r²SCAN+rVV10 run on Li2Te·2H2O (Cmmm, orthorhombic) finished: cell volume per atom = 12.6 Å^3/atom
r²SCAN+rVV10 run on RaTiN2 (P4/nmm) finished: magnetic moment = 0.00 μ_B/atom
r²SCAN run on TcBiO5 (P-1, triclinic) finished: calculated smallest valence-to-conduction band separation at the same k-point = 2.35 eV
r²SCAN+rVV10 run on GaBi (gallium bismide) (P-3m1, trigonal) finished: cell volume per atom = 29.6 Å^3/atom
r²SCAN run on KThPt4 (P6/mmm) finished: B_0 = 69 GPa
r²SCAN run on Pb6Au2Ni (P-62m, hexagonal) finished: cell volume per atom = 24.7 Å^3/atom
r²SCAN run on NaMgCuSi (Pmn21) finished: crystal density = 2.82 g/cm^3, decomposition energy (negative if stable) = 200 meV atom⁻¹, cohesive energy (E_coh) = 2.80 eV per atom, Fermi-level density of states = 0.25 per eV per atom
r²SCAN run on AlBi12NaTe21(0001) surface (P3, trigonal) finished: r2SCAN E_ads(H2O, molecular) = -0.14 eV
r²SCAN run on In14WN16 (Pmn21), (120) surface finished: surface energy = 1.31 J m⁻²
r²SCAN run on V2ScO4 (R3m, rhombohedral) finished: crystal density = 4.44 g/cm^3, cohesive energy (E_coh) = 6.47 eV per atom
r²SCAN run on LaRuSi2 (Cmcm) finished: magnetic moment = 0.00 μ_B/atom
r²SCAN+rVV10 run on YRbS2 (R-3m, rhombohedral) finished: B_0 = 49 GPa